amorphous Ga-Zn oxide (Ga:Zn = 2:1), O atom (neighbours Ga at 1.86 Å (which has 5 O), Ga at 1.87 Å (4 O), Ga at 1.88 Å (3 O); 2.85 Å from the defect) at an O vacancy (charge +1; the missing O was bonded to 3 Ga; nearest metals Ga at 1.6 Å, Ga at 2.1 Å, Ga at 2.2 Å, Ga at 3.1 Å and Zn at 3.3 Å)
functional: HSE06 on r2SCAN geometries
remark: not checked against measurements; a learned potential made the glass; this form is never the stable one in HSE06
isotropic ¹⁷O hyperfine coupling: -53.2 MHz
principal ¹⁷O hyperfine value (smallest in size): -42.2 MHz
principal ¹⁷O hyperfine value (middle in size): -42.5 MHz
principal ¹⁷O hyperfine value (largest in size): -74.8 MHz

amorphous Ga2O3, O atom (neighbours Ga at 1.87 Å (which has 3 O), Ga at 1.95 Å (5 O), Ga at 1.95 Å (4 O); 1.91 Å from the defect) at an O vacancy with one H 3.0 Å away (charge 0; as H on metal; the missing O was bonded to 3 Ga; the metals nearest to the vacant site are Ga at 1.2 Å, Ga at 1.8 Å, Ga at 2.5 Å, Ga at 3.1 Å and Ga at 3.2 Å)
functional: HSE06 on r2SCAN geometries
remark: not checked against measurements; a learned potential made the glass; this form is never the stable one in HSE06
isotropic ¹⁷O hyperfine coupling: -33.2 MHz
principal ¹⁷O hyperfine value (smallest in size): -18.0 MHz
principal ¹⁷O hyperfine value (middle in size): -18.2 MHz
principal ¹⁷O hyperfine value (largest in size): -63.5 MHz

In-Ga-Zn oxide (amorphous, 2:3:1 metal atomic ratio), O atom (neighbours Ga at 1.99 Å (which has 5 O), Ga at 2.01 Å (6 O), In at 2.17 Å (5 O), In at 2.49 Å (6 O); 2.28 Å from the defect) at an O vacancy with one H 2.3 Å away (charge 0; as H on metal; the missing O was bonded to 2 In and 1 Ga; the metals nearest to the vacant site are Ga at 1.6 Å, In at 1.9 Å, In at 3.3 Å, In at 3.4 Å and Ga at 3.6 Å)
functional: HSE06 on r2SCAN geometries
remark: not checked against measurements; a learned potential made the glass; this form is never the stable one in HSE06
isotropic ¹⁷O hyperfine coupling: -52.1 MHz
principal ¹⁷O hyperfine value (smallest in size): -37.5 MHz
principal ¹⁷O hyperfine value (middle in size): -37.7 MHz
principal ¹⁷O hyperfine value (largest in size): -81.0 MHz

amorphous Ga-Zn mixed oxide with a molar Ga-to-Zn ratio of 5:1, O atom (neighbours Ga at 1.84 Å (which has 5 O), Ga at 1.85 Å (3 O), Zn at 2.04 Å (5 O); 3.39 Å from the defect) at an O vacancy with two H 2.3 and 2.4 Å away (charge +1; as H2; the missing O was bonded to 3 Ga; the metals nearest to the vacant site are Ga at 1.7 Å, Ga at 2.6 Å, Ga at 2.8 Å, Ga at 2.9 Å and Ga at 3.4 Å)
functional: HSE06 on r2SCAN geometries
remark: not checked against measurements; a learned potential made the glass; this form is never the stable one in HSE06
isotropic ¹⁷O hyperfine coupling: -63.9 MHz
principal ¹⁷O hyperfine value (smallest in size): -50.7 MHz
principal ¹⁷O hyperfine value (middle in size): -51.4 MHz
principal ¹⁷O hyperfine value (largest in size): -89.4 MHz

amorphous In-Ga mixed oxide with a molar In-to-Ga ratio of 1:1, O atom (neighbours Ga at 1.84 Å (which has 4 O), Ga at 1.84 Å (3 O), Ga at 2.06 Å (6 O); 3.72 Å from the defect) at an O vacancy holding one H (charge 0; as H on metal; the missing O was bonded to 1 In and 2 Ga; nearest metals Ga at 2.0 Å, Ga at 2.3 Å, In at 2.4 Å, In at 2.7 Å and In at 3.5 Å)
functional: HSE06 on r2SCAN geometries
remark: not checked against measurements; a learned potential made the glass; this form is never the stable one in HSE06
isotropic ¹⁷O hyperfine coupling: -41.0 MHz
principal ¹⁷O hyperfine value (smallest in size): -25.5 MHz
principal ¹⁷O hyperfine value (middle in size): -25.9 MHz
principal ¹⁷O hyperfine value (largest in size): -71.7 MHz

In-Ga-Zn oxide (amorphous, 3:1:1 metal atomic ratio), O atom (neighbours In at 2.12 Å (which has 5 O), In at 2.21 Å (4 O), In at 2.23 Å (6 O), In at 2.24 Å (6 O); 2.43 Å from the defect) at an O vacancy with one H 3.0 Å away (charge 0; as H on metal; the missing O was bonded to 2 In, 1 Ga and 1 Zn; the metals nearest to the vacant site are In at 2.0 Å, In at 2.1 Å, In at 2.5 Å, Zn at 2.6 Å and Ga at 3.2 Å)
functional: r2SCAN meta-GGA
remark: not checked against measurements; a learned potential made the glass; this form is never the stable one in HSE06
isotropic ¹⁷O hyperfine coupling: -59.8 MHz
principal ¹⁷O hyperfine value (smallest in size): -46.6 MHz
principal ¹⁷O hyperfine value (middle in size): -46.8 MHz
principal ¹⁷O hyperfine value (largest in size): -86.1 MHz

amorphous In-Ga oxide (In:Ga = 3:1), O atom (neighbours In at 2.06 Å (which has 6 O), In at 2.07 Å (6 O), In at 2.14 Å (4 O); 3.14 Å from the defect) at an O vacancy with one H 3.4 Å away (charge 0; as H on metal; the missing O was bonded to 2 In and 1 Ga; the metals nearest to the vacant site are In at 2.0 Å, In at 2.1 Å, In at 3.4 Å, In at 3.5 Å and In at 3.7 Å)
functional: r2SCAN meta-GGA
remark: not checked against measurements; a learned potential made the glass; this form is never the stable one in HSE06
isotropic ¹⁷O hyperfine coupling: -58.6 MHz
principal ¹⁷O hyperfine value (smallest in size): -43.3 MHz
principal ¹⁷O hyperfine value (middle in size): -43.3 MHz
principal ¹⁷O hyperfine value (largest in size): -89.2 MHz

a-InGaZnO4 at a low density of 5.24 g/cm³, O atom (neighbours Ga at 1.84 Å (which has 3 O), Zn at 1.99 Å (4 O), In at 2.04 Å (4 O); 3.5 Å from the defect) at an O vacancy holding one H (charge 0; as H on metal; the missing O was bonded to 2 In, 1 Ga and 1 Zn; nearest metals Zn at 1.7 Å, Ga at 1.9 Å, In at 2.3 Å, In at 2.6 Å and In at 3.9 Å)
functional: HSE06 on r2SCAN geometries
remark: not checked against measurements; a learned potential made the glass; this form is never the stable one in HSE06
isotropic ¹⁷O hyperfine coupling: -66.4 MHz
principal ¹⁷O hyperfine value (smallest in size): -54.0 MHz
principal ¹⁷O hyperfine value (middle in size): -54.9 MHz
principal ¹⁷O hyperfine value (largest in size): -90.2 MHz

amorphous In-Zn mixed oxide with a molar In-to-Zn ratio of 2:1, O atom (neighbours In at 2.10 Å (which has 6 O), In at 2.11 Å (6 O), Zn at 2.14 Å (5 O), In at 2.18 Å (4 O); 2.85 Å from the defect) at an O vacancy holding one H (charge 0; as H on metal; the missing O was bonded to 2 In and 1 Zn; nearest metals In at 2.1 Å, In at 2.2 Å, Zn at 2.8 Å, In at 3.5 Å and Zn at 3.7 Å)
functional: HSE06 on r2SCAN geometries
remark: not checked against measurements; a learned potential made the glass; it may ionize in a larger cell; this form is never the stable one in HSE06
isotropic ¹⁷O hyperfine coupling: -81.0 MHz
principal ¹⁷O hyperfine value (smallest in size): -69.0 MHz
principal ¹⁷O hyperfine value (middle in size): -70.0 MHz
principal ¹⁷O hyperfine value (largest in size): -105 MHz